First-principles data

CsH2ClF8 [P-1] by DFT-r2SCAN -> computed energy band gap 3.09 eV
CuNi₂(PO₄)₂ [P2₁/c] by DFT-HSE06 -> computed energy band gap 3.92 eV